compound  system  theory  remark  isotropic ¹⁷⁷Hf hyperfine coupling a [MHz]  axial ¹⁷⁷Hf hyperfine coupling b (A∥ = a + 2b) [MHz]
m-HfO2  complex formed by sulfur replacing oxygen and strontium replacing hafnium, charge +1, spin 1/2, on the O site with 3 Hf at a mean 2.08 Å, about C1 symmetry, nucleus: Hf with 6 O at 2.02 to 2.21 Å and 1 S at 2.49 Å, 2.49 Å from the atom with the most spin  DD-PBE0 on HSE06 geometries  this charge is never the stable one; the isotropic part lacks core polarization  -11.5  -0.79